Calculated properties

- CH2CCCHCHCHC on Rh(211): RPBE//rev-vdW-DF2 (remark: the same calculation in rev-vdW-DF2 missed its lab check) formation energy relative to CH4(g) and H2(g) 8.64 eV
- oxygen interstitial (O_i) in amorphous In2O3, at a site where it rests at charge 0 as a peroxide ion, with O bonded to In at 2.20 Å, In at 2.49 Å, In at 2.58 Å, In at 2.65 Å, and O bonded to In at 2.21 Å, In at 2.27 Å, In at 2.31 Å, Fermi level at the conduction band minimum, against ½O2: HSE06 hybrid DFT (remark: a learned potential made the glass; not checked against measurements, and a related check on crystals missed; a single hole may be bound too weakly; one site in one model) E_f (q = -1) 1.33 eV
- Cl_O in a-InGaZnO4 (cooling rate 3 K/ps), host O site with Ga/Zn/Zn/In neighbours originally at 1.88/2.02/2.10/2.29 Å, EF at CB minimum, w.r.t. ½Cl2 and ½O2: r2SCAN meta-GGA (remark: a learned potential made the glass; not checked against measurements; one site in one model; includes a lasting rearrangement of the glass) E_f (q = +1) 1.36 eV, E_f (q = -1) 3.63 eV
- MoBr on Mo(111): r²SCAN+rVV10//rev-vdW-DF2 (remark: the same calculation in rev-vdW-DF2 missed its lab check) E_f [reference phases: Mo(s), HBr(g), H2(g)] -2.40 eV
- CH3C(CH3)CH3 adsorbed on Ru(10-15): RPBE//rev-vdW-DF2 (remark: the same calculation in rev-vdW-DF2 missed its lab check) formation energy relative to CH4(g) and H2(g) 3.16 eV
- CoH(PF3)2 adsorbed on the (111) facet of CoSi2 with Si as the terminating layer: rev-vdW-DF2 (remark: this method missed its lab check) E_form using solid Co and HF, PH3 and H2 gases as references -5.33 eV
- HCO adsorbed on the (110) facet of Al3Ta with Al as the terminating layer: optB88-vdW//rev-vdW-DF2 (remark: the same calculation in rev-vdW-DF2 missed its lab check) formation energy w.r.t. CH4(g) + H2O(g) + H2(g) 1.40 eV
- Si(CH3)3 on Ir(111): r²SCAN+rVV10//rev-vdW-DF2 (remark: the same calculation in rev-vdW-DF2 missed its lab check) formation energy w.r.t. CH4(g) + SiH4(g) + H2(g) -0.91 eV